Computed values

monoclinic hafnium(IV) oxide (P2_1/c), S_O-H_i complex, q = +3, 3-fold coordinated O site, host O–Hf bond lengths 2.04–2.14 Å by r²SCAN → Bader partial charge q on one oxygen atom lying 3.7 Å from the defect center -1.30 e, Bader partial charge q on one oxygen atom lying 3.8 Å from the defect center -1.30 e, Bader partial charge q on one oxygen atom lying 4.2 Å from the defect center -1.35 e, Bader partial charge q on one oxygen atom lying 4.4 Å from the defect center -1.36 e, Bader partial charge q on one oxygen atom lying 5.3 Å from the defect center -1.33 e
Al(C2H5)3* on Al/Ir-terminated IrAl(110) precovered with 2.9 PF3/nm², periodic surface cell of 1.02 square nanometres by rev-vdW-DF2 (remark: this method missed its lab check on clean surfaces; a bond is so stretched that an adsorbate may be little more than its pieces; an adsorbed state may be short-lived; it may split as it lands) → adsorption energy, with more negative values meaning stronger binding -1.32 eV, ΔE_ads relative to the clean surface (positive = weaker adsorption) 0.74 eV
ferroelectric lithium metatantalate (R3c), Cu_Ta defect by HSE (remark: this method missed its lab check on levels) → full width at half maximum of the emission band at 300 K for electron capture at charge -2 0.73 eV
cation-deficient wurtzite ZnO with 6.25% of cation sites vacant to compensate Y on 12.5% of cation sites, 0 GPa, one Zn39Y6O48 quasirandom supercell, spatially uniform +P to −P switching through P6_3/mmc by HSE06 on r2SCAN+rVV10 geometries (remark: not checked against measurements; includes an atom's hop to another site) → switching barrier E_b 133.2 meV per formula unit